Calculated properties

a Ga vacancy near the interface of pseudomorphic Al0.25Ga0.75N on GaN(0001), 3.5 Å into the Al0.25Ga0.75N from interface 2, the N face, (000-1), of GaN against Al0.25Ga0.75N, at a site bonded to 4 N
functional: DFT-HSE06
remark: one site in one model; this method missed its lab check
isotropic 14N hyperfine parameter at the most spin-polarized atom in charge state 0: 11.6 MHz

N at the O site near the SiO₂-on-GaN polar-face interfaces, a-SiO₂/GaN(000-1) N-face, interface 2, 6.0 Å into the a-SiO₂, site bonded to 2 Si
functional: DFT-HSE06
remark: one site in one model; this method missed its lab check
isotropic 14N hyperfine parameter at the most spin-polarized atom in charge state 0: 25.4 MHz